First-principles data

Calculations on the reaction CH3CH(CH3)NCHCH* → CH3C(CH3)NCHCH* + H* on Al-terminated NiAl(100) with rev-vdW-DF2 yield a C-H distance in the transition state (breaking bond) of 1.54 Å, a magnitude of the transition state's imaginary frequency (rigid slab) of 664 cm-1, a net Bader charge on the adsorbate in the transition state of -2.81 e and a zero-point correction to the forward barrier of -0.21 eV.
Calculations on the reaction Zr(CH3O)(MeCp)2(CH3)* → Zr(cyclo[C(CH3)CHCCHCH])(CH3O)(MeCp)(CH3)* + H* on Al-terminated D023-ZrAl3(110) with rev-vdW-DF2 yield a C-H distance in the transition state (breaking bond) of 1.44 Å, a magnitude of the transition state's imaginary frequency (rigid slab) of 1179 cm-1, a net Bader charge on the adsorbate in the transition state of -1.14 e and a zero-point correction to the forward barrier of -0.19 eV.
Calculations on the reaction CH3C(CH)(O)O* + O* → CH3C(C)(O)O* + OH* on Ir(100) with rev-vdW-DF2 yield a C-H distance in the transition state (breaking bond) of 1.38 Å, a H-O distance in the transition state (forming bond) of 1.24 Å, a magnitude of the transition state's imaginary frequency (rigid slab) of 1453 cm-1, a net Bader charge on the adsorbate in the transition state of -1.60 e and a zero-point correction to the forward barrier of -0.14 eV.
With rev-vdW-DF2, we obtain for (CH3)3CNH2* → CH3C(CH2)(CH3)NH2* + H* on Ru(0001) precovered with 0.6 cymene nm⁻² (1.59 nm² cell, cymene: p-cymene) a C-H distance in the transition state (breaking bond) of 1.54 Å, a magnitude of the transition state's imaginary frequency (rigid slab) of 992 cm-1, a net Bader charge on the adsorbate in the transition state of -0.08 e and a zero-point correction to the forward barrier of -0.16 eV.